DFT results

Formula	Case	Theory	Remark	Result
MgZnO2 (Pmc2₁) with 12.5% In substitution for Zn (2.6×10²¹ cm⁻³)	long-range-ordered alloy, regularly spaced neutral dopants, constrained to the pristine r2SCAN cell, no SO coupling	DFT-r2SCAN	not checked against measurements	calculated EC − EV of the undoped host 2.657 eV
heavily titanium-doped germanium (Fd-3m, 3.12% of sites substituted, 1.4×10²¹ cm⁻³)	periodically doped with neutral impurities, r2SCAN cell parameters from before doping, excluding SOC, CB edge read at the L point	TASK on r²SCAN geometries	not checked against measurements; the band edge that is followed isn't the host's outermost in this method	calculated EC − EV of the undoped host 0.785 eV
Pb-doped InGaZnO4 (R3m, 11.1% of Ga sites substituted, 1.4×10²¹ cm⁻³)	crystal with separate Ga and Zn layers, neutral dopants in a periodic supercell, undoped r2SCAN lattice parameters, without SOC	HSE06 on r²SCAN geometries	not checked against measurements	calculated EC − EV of the undoped host 2.995 eV; calculated HOMO–LUMO gap of the doped supercell over the sampled k-points 0.409 eV
BP (F-43m) with Te on 3.12% of the P sites (1.3×10²¹ cm⁻³)	periodic array of neutral dopants, at the undoped r2SCAN lattice, no spin-orbit coupling	TASK on r²SCAN geometries	not checked against measurements	calculated EC − EV of the undoped host 1.479 eV